formula	symmetry	case	method	result	measured
BiAuNa₂	Cmcm	-	DFT (r2SCAN)	mass per unit volume 7.08 g cm⁻³; E_compound − E_competing phases -35 meV per atom; E_coh 2.41 eV/atom	-
Sc16AgAl47	I4/mmm	-	DFT (r2SCAN)	mass per unit volume 3.18 g cm⁻³; E_compound − E_competing phases -3 meV per atom; E_coh 4.17 eV/atom; Fermi-level density of states 0.30 per eV per atom	-
VAlB	Cmcm	-	DFT (r2SCAN)	mass per unit volume 4.54 g cm⁻³; E_compound − E_competing phases 41 meV per atom; E_coh 5.39 eV/atom; Fermi-level density of states 0.52 per eV per atom	-
copper germanium selenide	Cc	-	DFT (r2SCAN)	mass per unit volume 5.61 g cm⁻³; E_compound − E_competing phases 12 meV per atom; E_coh 3.50 eV/atom	Cu2GeSe3 (monoclinic): density 5.622 g/cm³ (calculated from lattice parameters, X-ray)
BiTmPo₃	R3̄m	spin-restricted	r2SCAN+rVV10	mass per unit volume 9.12 g cm⁻³	-
K2Ti2O5	C2/m	-	DFT (r2SCAN)	mass per unit volume 3.01 g cm⁻³; E_compound − E_competing phases 0 meV per atom; E_coh 5.72 eV/atom	-
Pb₂SrCl₆	Pnma	-	DFT (r2SCAN)	mass per unit volume 5.00 g cm⁻³; E_compound − E_competing phases 5 meV per atom; E_coh 3.57 eV/atom	-
Sc16Cu32Ga15As	Im-3m	-	DFT (PBEsol)	mass per unit volume 7.09 g cm⁻³; E_compound − E_competing phases 30 meV per atom; Fermi-level density of states 0.34 per eV per atom	-
AlCoFe₁₄	Cmmm	-	DFT (r2SCAN)	mass per unit volume 7.65 g cm⁻³; E_compound − E_competing phases 11 meV per atom; E_coh 4.68 eV/atom; Fermi-level density of states 0.48 per eV per atom	-
lutetium disilicide	I4/mmm	-	DFT (r2SCAN)	mass per unit volume 7.13 g cm⁻³; E_compound − E_competing phases 346 meV per atom; E_coh 4.78 eV/atom; Fermi-level density of states 0.58 per eV per atom	LuSi2 (phase not stated): density 7.81 g/cm³ (X-ray density)
PbFCl-type calcium fluorochloride	-	-	DFT (r2SCAN)	mass per unit volume 3.06 g cm⁻³; E_compound − E_competing phases -28 meV per atom; E_coh 4.94 eV/atom	-
GaTa	P2₁3	-	DFT (r2SCAN)	mass per unit volume 12.39 g cm⁻³; E_coh 5.47 eV/atom; Fermi-level density of states 0.648 per eV per atom	-
CoV	Pm3̄m	-	DFT (r2SCAN)	mass per unit volume 7.57 g cm⁻³; E_compound − E_competing phases -48 meV per atom; E_coh 4.85 eV/atom; Fermi-level density of states 0.42 per eV per atom	-
NaGaCl4	P212121	-	r2SCAN+rVV10	mass per unit volume 2.61 g cm⁻³; E_compound − E_competing phases -64 meV per atom; E_coh 3.26 eV/atom	-
AgOCN	P21/m	-	r2SCAN+rVV10	mass per unit volume 4.44 g cm⁻³; E_compound − E_competing phases 241 meV per atom; E_coh 4.92 eV/atom	density 4 g/cm³ (cyanate)
In₂MgCu₂S₅	Cm	-	r2SCAN+rVV10	mass per unit volume 4.23 g cm⁻³; E_compound − E_competing phases 30 meV per atom; E_coh 3.89 eV/atom	-